Calculated properties

HSE06-D3(BJ)//r2SCAN+rVV10 predicts that the reaction SiH2Cl2(g) → SiHCl2* + H* (dissociative adsorption) at the two atoms of one dimer (bare Ge and bare Ge) on clean 2×1 surface of pseudomorphic Si₀.₅Ge₀.₅(001) with the Si in-plane lattice parameter (in-plane strain −2.0%) (2.36 nm² surface cell) (remark: r2SCAN+rVV10 missed its lab check on barriers; one random arrangement of the alloy) has an Ea (relative to the adsorbed state) of 0.60 eV, a transition-state energy relative to the separated reactants of 0.07 eV, a barrier for the reverse reaction of 1.87 eV and a ΔE‡_overall, largest rise from any state to a subsequent one of 0.60 eV. HSE06-D3(BJ)//r2SCAN+rVV10 predicts that the reaction AsH3(g) → AsH2* + H* (dissociative adsorption) at the two atoms of one dimer (bare Ge and bare Ge) on clean germanium (001) 2×1 surface under an equibiaxial in-plane strain of −1.5% (2.48 nm² surface cell) (remark: r2SCAN+rVV10 missed its lab check on barriers) has an Ea (relative to the adsorbed state) of 0.84 eV, a transition-state energy relative to the separated reactants of -0.15 eV and a barrier for the reverse reaction of 1.68 eV. r2SCAN on r2SCAN+rVV10 geometries predicts that the reaction Si-O + H2O → Si-OH + H-O of one molecule with one Si-O bond in borophosphosilicate glass with three B and two P to 14 Si (modelled as Si28B6P4O75) (at the bond with the lowest transition state found) (remark: barely checked against measurements; the glass is a bond-switching model; probably about 0.2 eV too low, to judge by coupled cluster on molecules; the molecule may have easier ways to react) has an Ea (from the molecule's lowest state next to the bond) of 1.30 eV. rev-vdW-DF2//r2SCAN+rVV10 predicts that the reaction aniline → NHPh* + H* (by N-H scission) on a-Ta₂O₅ (4.7 OH/nm²) (1.27 nm² supercell) (remark: r2SCAN+rVV10 missed its lab check on barriers; one patch of a glass that a learned potential made; the slab has a lower form) has an activation energy Ea referenced to the adsorbed state of 1.36 eV and a transition-state energy relative to the separated reactants of 0.01 eV. rev-vdW-DF2//r2SCAN+rVV10 predicts that the reaction Ru(CO)3(tmm·H)* + H2 → RuH(CO)3* + tmm·H2 on methylated amorphous SiO2 (a model of SiOCH), with 2.8 Si-CH3 and 1.4 OH per nm², carrying the product of O-H* + Ru(tmm)(CO)3 → O-Ru(CO)3(tmm·H)* (1.45 nm² supercell) (remark: not checked against measurements; one patch of a glass that a learned potential made; the precursor's own reaction is doubtful; the slab may have a lower form) has an activation energy Ea referenced to the adsorbed state of 1.20 eV, a transition-state energy relative to the separated reactants of 1.14 eV, a final-state energy with products adsorbed, relative to reactants at infinite separation of -0.59 eV, an overall reaction energy, separated reactants to separated products of 0.78 eV, a net reaction energy with reactants and products at infinite separation and the surface annealed of 0.64 eV and a byproduct desorption energy, E_des of 1.36 eV. ωB97M-V//r2SCAN+rVV10 with a CCSD(T) cluster correction predicts that the reaction BH3(g) + H* → BH2* + H2(g) (exchange with a surface group; the two bonds swap partners) at a surface Si atom that is rebonded to a step on H-covered Si(001)-2×1 with rebonded SB steps (4.73 nm² cell) (remark: not checked against measurements; a higher saddle may lie on the way; the saddle covers only a later part of the step) has an Ea (relative to the adsorbed state) of 0.58 eV and a transition-state energy relative to the separated reactants of -0.01 eV. HSE06-D3(BJ)//r2SCAN+rVV10 predicts that the reaction C2H3O2* + H2 → AcOH + H* at a full inhibitor layer of acetic acid (bound by AcOH + OH* → C2H3O2* + H2O; 4.5 per nm²) on m-ZrO₂(1̄11) hydroxylated with 4.5 bridging OH nm⁻² (1.33 nm² supercell) (remark: r2SCAN+rVV10 missed its lab check on layers' densities and losses; an unconfirmed saddle) has an activation energy Ea referenced to the adsorbed state of 1.06 eV and a transition-state energy relative to the separated reactants of 0.83 eV. optB88-vdW//r2SCAN+rVV10 predicts that the reaction O-H* + RuCpEt(CO)2 → O-RuEt(CO)2* + CpH (RuCpEt(CO)2 = dicarbonyl(cyclopentadienyl)(ethyl)ruthenium) on a-Al₂O₃ (7.2 OH/nm²) (1.11 nm² supercell) (remark: r2SCAN+rVV10 missed its lab check on barriers; a higher saddle may lie on the way; includes a surface proton's move; one patch of a glass that a learned potential made; the slab has a lower form) has an activation energy Ea referenced to the adsorbed state of 1.16 eV. RPBE//r2SCAN+rVV10 predicts that the reaction BuSH → C4H9S* + H* (by C-H scission; BuSH = butanethiol) on bare Ir(111) (1.02 nm² cell) (remark: r2SCAN+rVV10 missed its lab check on barriers) has an activation energy Ea referenced to the adsorbed state of 0.95 eV and a transition-state energy relative to the separated reactants of 0.62 eV. rev-vdW-DF2//r2SCAN+rVV10 gives the reaction O-H* + Ru(C6H6)(chd) → O-Ru(chd)(C6H6·H)* (Ru(C6H6)(chd) = (benzene)(1,3-cyclohexadiene)ruthenium) on amorphous TiO2 with 4.1 OH per nm² (1.46 nm² cell) (remark: r2SCAN+rVV10 missed its lab check on barriers; a lower path may exist; one patch of a glass that a learned potential made) an activation energy Ea referenced to the adsorbed state of 1.29 eV and a transition-state energy relative to the separated reactants of 0.32 eV. HSE06-D3(BJ)//r2SCAN+rVV10 gives the reaction O-SnBr3* + H2O → O-SnBr2(OH)* + HBr (co-reactant's ligand exchange; following O-H* + SnBr4 → O-SnBr3* + HBr; the grafted Sn is bonded to two O of the surface) on a-InGaZnO₄ with 6.9 OH/nm² (1.16 nm² surface cell) (remark: r2SCAN+rVV10 missed its lab check on barriers; a lower path may exist; one patch of a glass that a learned potential made; the barrier may be largely the molecule's release from another site; the saddle may be that of another motion) an Ea (relative to the adsorbed state) of 1.77 eV, a transition-state energy relative to the separated reactants of 0.82 eV, a barrier for the back reaction out of an intermediate of 0.37 eV and an overall activation energy, largest rise from any state to a later one, with desorption included of 2.17 eV. rev-vdW-DF2//r2SCAN+rVV10 predicts that the etch step (*N)2(*NH)Si(OH) + HCOOH(g) → (*N)(*NH)Si(OCHO)(OH) + *NH (HCOOH breaking the Si-N back bond (to *N)) on NH₂/NH-terminated β-Si₃N₄(0001) (6.0 NH₂/nm², 6.0 NH/nm²) (1.50 nm² surface cell) (remark: r2SCAN+rVV10 missed its lab check on barriers; a higher saddle may lie on the way) has a forward barrier from the adsorbed state of 1.73 eV, a transition-state energy relative to the separated reactants of 1.07 eV, a reverse energy barrier ΔE‡ relative to an intermediate of 0.16 eV and an effective activation energy Ea,eff (greatest rise from any state to any later state) of 1.86 eV.